hexagonal V4AgCuC2 [P-6m2] | SCAN | D(E) averaged from about 0.2 eV below to about 0.2 eV above EF 0.697 states/eV per atom
trigonal ZnS (zinc(II) sulfide) [P3m1] | PBEsol0 | theoretical energy gap 3.94 eV [observed: ZnS (β, F-43m): band gap 3.54 eV (300 K)]
rock-salt gallium(III) nitride [Fm-3m] | rSCAN | theoretical minimum vertical band gap 3.225 eV [observed: GaN (P63mc): band gap 3.39 eV (bulk)]
cubic Ba2NiTeO6 [Fm-3m] | r²SCAN (remark: not the ground state) | formation energy -2.10 eV/atom